| Crystal | Case | Theory | Remark | Ground-state q_Bader(Zn) [e] | Bader atomic charge q(Zn) in the core-hole final state, hole charge counted [e] |
|---|---|---|---|---|---|
| hydroxylated wurtzite ZnO(0001) (5.6 bridging OH/nm²) | surface Zn atom (bonded to 4 O; 1.3 Å below the adsorbate-free surface's top heavy atom) beside the adsorbed product of the step OH* + H2O2 → OOH* + H2O, coverage 0.92 per nm² | r²SCAN on r²SCAN+rVV10 geometries | the slab has an unscreened polarization field; the product may have lower forms | 1.29 | 1.85 |